DFT results

Compound & Symmetry & Functional & Calculated minimum direct energy gap [eV] & Calculated band gap including spin-orbit coupling [eV] \\
\hline
rhombohedral AlAsSeZn & R3m & HSE06 hybrid DFT & 2.42 & 2.31 \\